[r2SCAN+rVV10] amorphous TiO₂–HfO₂–PbO (61 mol% TiO₂, 31 mol% HfO₂, 8 mol% PbO) (remark: a learned potential made the glass): density = 6.227 g/cm³, Young's modulus = 119 GPa, mean coordination of the cations = 6.01, mean bond length = 2.060 Å, formation energy = -3.33 eV/atom
[r2SCAN] amorphous TiO₂–Ta₂O₅ (88.9 mol% TiO₂, 11.1 mol% Ta₂O₅) (remark: a learned potential made the glass): static dielectric constant = 30.3
[r2SCAN with HSE06's shift] amorphous Ge₄₄Sb₂₄Se₃₂ (at.%) (remark: a learned potential made the glass): refractive index at 1550 nm = 4.611
[r2SCAN with HSE06's shift] amorphous HfO₂–ZrO₂–BaO (46 mol% HfO₂, 29 mol% ZrO₂, 25 mol% BaO) (remark: a learned potential made the glass): calculated Tauc gap = 5.38 eV, refractive index at 633 nm = 1.980
[r2SCAN with HSE06's shift] amorphous In₁₉Ge₃₈Se₄₃ (at.%) (remark: a learned potential made the glass; this method failed a lab check: Tauc gap, between like materials): calculated Tauc gap = 0.373 eV
[r2SCAN] amorphous Al55Zr24Si16Hf5 oxide (remark: a learned potential made the glass): static dielectric constant = 11.0
[r2SCAN] melt-quenched amorphous Y0.47Si0.39Zr0.14O1.636N0.086 (remark: a learned potential made the glass): static dielectric constant = 12.7
[r2SCAN] amorphous In₂O₃–SnO₂–MgO–Ga₂O₃ (26.7 mol% In₂O₃, 34.7 mol% SnO₂, 32 mol% MgO, 6.7 mol% Ga₂O₃) (remark: a learned potential made the glass): static dielectric constant = 13.9
[r2SCAN] amorphous Ge45Se36Te19 (remark: a learned potential made the glass): static dielectric constant = 19.9
[r2SCAN+rVV10] amorphous Ge43Te36Se21 (remark: a learned potential made the glass): density = 5.153 g/cm³, Young's modulus = 25.5 GPa, mean coordination = 2.85, mean bond length = 2.596 Å, formation energy = -0.0267 eV/atom
[r2SCAN] amorphous ZrO₂–TiO₂ (85 mol% ZrO₂, 15 mol% TiO₂) (remark: a learned potential made the glass): static dielectric constant = 25.4
[r2SCAN] amorphous Al86Y14 oxide (remark: a learned potential made the glass): static dielectric constant = 9.13
[r2SCAN] amorphous HfO₂–Al₂O₃ (83 mol% HfO₂, 17 mol% Al₂O₃) (remark: a learned potential made the glass): static dielectric constant = 16.4
[r2SCAN] amorphous Al₀.₆Si₀.₂₆B₀.₁₄O₁.₅₁N₀.₀₈ (remark: a learned potential made the glass): static dielectric constant = 6.72
[HSE06] amorphous Si₀.₅₇Al₀.₂₆Sr₀.₁₇O₁.₅N₀.₁₃ (remark: a learned potential made the glass): calculated gap with tail states = 5.10 eV
[r2SCAN+rVV10] amorphous Si₀.₆₁La₀.₃₉O₁.₃₁N₀.₃₃ (remark: a learned potential made the glass): density = 4.365 g/cm³, Young's modulus = 84.1 GPa, mean coordination of the cations = 5.28, mean bond length = 2.137 Å, formation energy = -2.92 eV/atom
[r2SCAN with HSE06's shift] amorphous Al60Zr29Lu11 oxide (remark: a learned potential made the glass): calculated Tauc gap = 5.41 eV, refractive index at 633 nm = 1.875
[r2SCAN+rVV10] amorphous Al₂O₃–SiO₂ (70.9 mol% Al₂O₃, 29.1 mol% SiO₂) (remark: a learned potential made the glass): density = 3.049 g/cm³, Young's modulus = 139 GPa, mean coordination of the cations = 4.51, mean bond length = 1.782 Å, formation energy = -3.16 eV/atom
[r2SCAN+rVV10] amorphous In46Zn35W19 oxide (remark: a learned potential made the glass): density = 6.651 g/cm³, Young's modulus = 86.0 GPa, mean coordination of the cations = 5.11, mean bond length = 2.050 Å, formation energy = -1.86 eV/atom
[r2SCAN+rVV10] amorphous Zr56Hf44 oxynitride with 50% N (remark: a learned potential made the glass): density = 7.461 g/cm³, Young's modulus = 151 GPa, mean coordination of the cations = 5.86, mean bond length = 2.144 Å, formation energy = -2.64 eV/atom
[r2SCAN] amorphous SiO₂–B₂O₃–GeO₂ (75.3 mol% SiO₂, 17.6 mol% B₂O₃, 7.1 mol% GeO₂) (remark: a learned potential made the glass): static dielectric constant = 3.67
[r2SCAN with HSE06's shift] amorphous Ge₃₁Se₁₉S₅₀ (at.%) (remark: a learned potential made the glass; this method failed a lab check: Tauc gap, between like materials): calculated Tauc gap = 2.06 eV
[r2SCAN with HSE06's shift] amorphous Al55Sc35Si10 oxide (remark: a learned potential made the glass): calculated Tauc gap = 5.94 eV, refractive index at 633 nm = 1.789
[r2SCAN] amorphous In₁₇Ag₅As₂₁Se₅₇ (at.%) (remark: a learned potential made the glass): static dielectric constant = 16.8